DFT results

Compound  System  Method  Remark  Segregation energy, E_seg, with respect to the most stable bulk site in Rh (negative for attraction) [eV]
Hf grain-boundary diffusion in fcc Rh along the Σ5 (210)[001] symmetric tilt boundary  -  DFT-PBEsol  the same calculation in r2SCAN missed its lab check  -0.60
N interfacial diffusion along the coincidence boundary between Rh(111) and 3C-SiC(111) terminated by Si  domain-matched at 4:3 surface unit cells, 30° twist, SiC carrying strains of 0.7% and 0.7%  DFT-PBEsol  the same calculation in r2SCAN missed its lab check; an idealized interface  -0.84
Ni interface diffusion at the Rh(111) ∥ β-Si3N4(0001) CSL interface  domain-matched at 25:3 surface unit cells, 30° twist, Si3N4 carrying strains of 2% and 2%  DFT-PBEsol  the same calculation in r2SCAN missed its lab check; an idealized interface  -0.38